DFT results

Calculations on a Pd-for-Si substitution (PdSi) in 4H-SiC (4H polytype, charge 0, spin 1, on the hexagonal site of Si, about Cs symmetry, nucleus: Si with 4 C at 1.85 to 1.90 Å, 3.11 Å from the atom with the most spin, mean of 2 alike) with r2SCAN on HSE06 geometries (remark: the ground state is unsure; the isotropic part lacks core polarization) yield a ²⁹Si isotropic hyperfine coupling constant of 8.11 MHz and a ²⁹Si anisotropic HFCC A_aniso (A∥ = A_iso + 2A_aniso) of -0.14 MHz.